{"formula": "O vacancy with added H near the SiO₂/Si(001) interface", "case": "a-SiO₂ side of interface 1, d = 5.3 Å", "xc": "r²SCAN", "remark": "one site in one model; the defect moves or rebonds away from this site; not checked against measurements", "Eb (>0 bound) vs. interstitial H at 2.3 Å in a-SiO₂, EF = E_CBM(Si) [eV]": -0.14}